Simulation summary

## clean monoclinic HfO2(-111) surface, C atom (in C4H10N; bonded to 3 H and C; one of 2 alike) of the adsorbed product of the step SiH2(NEt2)2 → SiH2(NEt2)* + NEt2*, surface concentration Γ = 0.76 nm⁻²
PBEsol ΔSCF on r2SCAN+rVV10 geometries results
remark: its lab check passed, but had no case like this; the product may have lower forms
C 1s BE (vs. E_vac of the adsorbate-free surface, one-point calibration to experiment): 289.48 eV

## α-cristobalite SiO2(101) with 4.9 single silanols per nm², C atom (in C8H23OSb2Si2; bonded to 2 H, O and C) of the adsorbed product of the step O-Sb(OEt)2* + Sb(SiMe3)3 → O-Sb(OEt)(Sb(SiMe3)2)* + SiMe3(OEt) (earlier: Sb(OEt)3 binds at O-H and loses OEt as EtOH), coverage 0.61 per nm²
r2SCAN ΔSCF on r2SCAN+rVV10 geometries results
remark: its lab check passed, but had no case like this; the product may have lower forms; less sure, as electrons probably drifted into a level that the hole pulls down
C 1s BE (vs. E_vac of the adsorbate-free surface, one-point calibration to experiment): 291.85 eV